We ran r²SCAN on RuW3Ta4 in Pmmm and found that its maximum ρλ over the transport axes is 13.5 ×10⁻¹⁶ Ω m². When SnAl2Ru3 in P4/mmm is calculated with r²SCAN, the maximum ρλ over the transport axes is 9.37 ×10⁻¹⁶ Ω m². When Zn8PdNi2 in C2/m is calculated with r²SCAN, the maximum ρλ over the transport axes is 14.9 ×10⁻¹⁶ Ω m². When NiFe2Ti in P4/mmm is calculated with r²SCAN, the maximum ρλ over the transport axes is 10.3 ×10⁻¹⁶ Ω m² and the charge-current spin polarization Pj is -43 %. When AgPd3Sr6 in P21/m is calculated with r²SCAN, the maximum ρλ over the transport axes is 72.7 ×10⁻¹⁶ Ω m². We ran r²SCAN on Rh5LaSrAs2 in P4/mmm and found that its maximum ρλ over the transport axes is 26.1 ×10⁻¹⁶ Ω m². When AlRhLu in Pnma is calculated with r²SCAN, the maximum ρλ over the transport axes is 49.5 ×10⁻¹⁶ Ω m². When CaLa3Bi2 in P-4m2 is calculated with r2SCAN+rVV10, the maximum ρλ over the transport axes is 929 ×10⁻¹⁶ Ω m². We ran r²SCAN on La2IrZn3Ga4 in P-4m2 and found that its maximum ρλ over the transport axes is 17.6 ×10⁻¹⁶ Ω m². When Na2B29 in Imm2 is calculated with r²SCAN, the maximum ρλ over the transport axes is 68.5 ×10⁻¹⁶ Ω m². When In5PtCa3 in P-62m is calculated with r²SCAN, the maximum ρλ over the transport axes is 37.8 ×10⁻¹⁶ Ω m². We ran r²SCAN on Rh6SrGeAs3 in P-6m2 and found that its maximum ρλ over the transport axes is 21.4 ×10⁻¹⁶ Ω m². We ran r2SCAN+rVV10 on Bi2Sr4Sb in I-42d and found that its maximum ρλ over the transport axes is 45.0 ×10⁻¹⁶ Ω m². We ran r²SCAN on Ga2AgSrGe in Imm2 and found that its maximum ρλ over the transport axes is 30.3 ×10⁻¹⁶ Ω m². When Zn2CuTa in P4mm is calculated with r²SCAN, the maximum ρλ over the transport axes is 14.4 ×10⁻¹⁶ Ω m². We ran r²SCAN on InNi2Ho2 in Cmmm and found that its maximum ρλ over the transport axes is 30.9 ×10⁻¹⁶ Ω m².